First-principles data

crystal, case, theory, remark, "adsorption energy of the intact molecule, negative when bound [eV]"
bare (0001) face of ruthenium, "(cyclopentadienyl)trimethoxohafnium adsorbed, supercell area of 1.01 nm²", rev-vdW-DF2//r²SCAN+rVV10, this method missed its lab check on desorption, -2.38
amorphous Al2O3 surface with an OH density of 7.2 nm⁻², "dicarbonyl(methylcyclopentadienyl)(nitrosyl)molybdenum adsorbed on a full inhibitor layer of (dimethylamino)trimethylsilane (bound by SiMe3(NMe2) + H* → SiC3H9* + C2H7N; 2.7 per nm²), supercell area of 1.11 nm²", optB88-vdW//r²SCAN+rVV10, not checked against measurements; one patch of a glass that a learned potential made; the slab has a lower form, -0.94
amorphous HfO2 surface with an OH density of 6.7 nm⁻², "p-toluidine adsorbed, supercell area of 1.19 nm²", HSE06-D3(BJ)//r²SCAN+rVV10, not checked against measurements; one patch of a glass that a learned potential made, -1.70
a-Si3N4 with 4.3 F/nm² and 4.3 NH/nm², "(dimethylamino)trimethylsilane adsorbed, supercell area of 1.16 nm²", optB88-vdW//r²SCAN+rVV10, not checked against measurements; one patch of a glass that a learned potential made; the slab has a lower form, -0.91
"methylated amorphous SiO2 (a model of SiOCH), with 2.8 Si-CH3 and 1.4 OH per nm²", "tetrakis(dimethylamido)titanium adsorbed, 1.45 nm² cell", HSE06-D3(BJ)//r²SCAN+rVV10, not checked against measurements; one patch of a glass that a learned potential made; the slab may have a lower form, -1.01
"hydroxylated monoclinic ZrO2(-111), with 4.5 bridging OH per nm²", "H2O adsorbed on a full inhibitor layer of aniline (bound by aniline + OH* → C6H6N* + H2O; 2.3 per nm²), 1.33 nm² cell", rev-vdW-DF2//r²SCAN+rVV10, r2SCAN+rVV10 missed its lab check on layers' densities and losses, -0.83
bare (111) face of copper, "HfCl4 adsorbed on a full inhibitor layer of ethanethiol (bound by EtSH → C2H5S* + ½ H2; 6.1 per nm²), less one molecule per cell,, supercell area of 1.48 nm²", optB88-vdW//r²SCAN+rVV10, "not checked against measurements; the inhibitors move aside, over an unknown barrier", -1.10
bare W(110), "tetrakis(ethylmethylamido)hafnium adsorbed, 1.13 nm² cell", optB88-vdW//r²SCAN+rVV10, not checked against measurements; crowded by its periodic images, -3.20
bare (110) face of molybdenum, "MoCl5 adsorbed on a full inhibitor layer of trimethoxy(propyl)silane (bound by Si(nPr)(OMe)3 → SiC5H13O2* + CH2O* + ½ H2; 2.0 per nm²), supercell area of 1.54 nm²", optB88-vdW//r²SCAN+rVV10, "not checked against measurements; the adsorbed precursor is ionized, so this holds only at about one per cell", -2.07
"TiN(111) capped by 1 ML O in the next-layer N positions, with one in three O bearing H", "Hf(NO3)4 adsorbed, supercell area of 0.93 nm²", r²SCAN+rVV10, not checked against measurements; includes a rearrangement of the surface, -1.91
"Si(100)-2×1:H, with a single H on every dimer atom", "Mo(CO)6 adsorbed, supercell area of 1.18 nm²", optB88-vdW//r²SCAN+rVV10, not checked against measurements, -0.54
amorphous TiO2 surface with an OH density of 4.1 nm⁻², "MoO2Cl2 adsorbed on a full inhibitor layer of acetylacetone (enol) (bound by Hacac + OH* → C5H7O2* + H2O; 2.0 per nm²), less one molecule per cell,, supercell area of 1.46 nm²", ωB97M-V//r²SCAN+rVV10, not checked against measurements; a better pose may have been missed; one patch of a glass that a learned potential made, -1.08